Simulation summary

| compound | space group | functional | remark | ΔE_mix vs. R3m ZnGaAsS and R3m ZnGaSbS [meV per atom] |
|---|---|---|---|---|
| monoclinic Zn₃Ga₃Sb₂AsS₃ | Cm | HSE06 | doubtful: it includes the strain energy of another functional's geometry | 2.813 |